DFT results

Task: estimate the collision-limit rate theory on ωB97M-V//ωB97X-D3(BJ) result for the gas-phase ligand exchange TiHCl3 + AlH3 → TiH2Cl2 + AlH2Cl (remark: not checked against measurements; no saddle was found, and the real rate may be far lower).
Answer: upper limit to log10 of the reaction efficiency k/k_coll at 100 °C (high-pressure limit) -2.6, upper limit to log10 of the reaction efficiency k/k_coll at 200 °C (high-pressure limit) -1.8, upper limit to log10 of the reaction efficiency k/k_coll at 300 °C (high-pressure limit) -1.3 and upper limit to log10 of the reaction efficiency k/k_coll at 400 °C (high-pressure limit) -1.0

Q: What does collision-limit rate theory on ωB97M-V//ωB97X-D3(BJ) give for the gas-phase proton-transfer reaction ScBrF₂ + HF → ScF₃ + HBr (remark: this method missed its lab check on rates; no saddle was found, and the real rate may be far lower)?
A: The upper limit to log10 of the reaction efficiency k/k_coll at 400 °C (high-pressure limit) is -0.1.